Simulation summary

NbMoSe4, 2D sheet, biaxial strain ε∥ = +1.5% by revPBE -> workfunction 5.44 eV